DFT results

CaSn2O3 [Pnma] / HSE06+D3 / cell volume per atom 17.2 Å^3/atom
CuIn12Li6 [R-3, No. 148] / r2SCAN+rVV10 / mass density 6.16 g/cc / formation energy with respect to competing phases 78 meV per atom / cohesive energy 2.58 eV per atom / total DOS at the Fermi energy 0.34 per eV per atom